Calculated properties

Task: estimate the DFT-r2SCAN result for MnCoPt2Ni2 (P2).
Answer: calculated band-gap energy 0.00 eV